DFT results

Cu substituting for one Si atom at a depth of 3.0 Å in Si-terminated NiSi₂(111)
functional: BEEF-vdW on rescaled rev-vdW-DF2 geometries
remark: the same calculation in rev-vdW-DF2 missed its lab check on pure metals
substitution energy (Cu taken from solid Cu, Si returned to solid Si): -0.12 eV
segregation energy (from the like site 4.6 Å deep, negative if this site is favored): 0.11 eV

pristine NiSi(010) in the Pnma setting with b as the smallest lattice parameter, O atom (bonded to Si and 2 Ni of the surface) of reacted O3 (split into O (on Si) and 2 × O (on Ni and Si)), adsorbate coverage of 0.89 per nm²
functional: RPBE ΔSCF on r²SCAN+rVV10 geometries
remark: its lab check passed, but had no case like this; the thin slab distorts; the surface is metastable, as it has a lower form; other products may be lower
core-level O 1s binding energy (from the Fermi level, calibrated to one measured line): 530.32 eV

gas-phase reaction BiH2(hmds) → BiH2 + hmds, hmds: bis(trimethylsilyl)amido
functional: a collision-limit estimate on PBE0-D3(BJ)
remark: not checked against measurements
log10 of an upper bound on the high-pressure rate constant in s⁻¹ (200 °C): -5.9
log10 of an upper bound on the high-pressure rate constant in s⁻¹ (300 °C): -1.5
log10 of an upper bound on the high-pressure rate constant in s⁻¹ (400 °C): 1.6

molybdenum (Im-3m), Al_Mo-C_i pair, separated by 2.22 Å, 4 host atoms adjacent to both, 5 Mo around C, 108-site supercell
functional: DFT (r2SCAN)
remark: not checked against measurements; the interaction reaches far, so further shells and periodic images may matter
binding energy (positive if they attract): -0.287 eV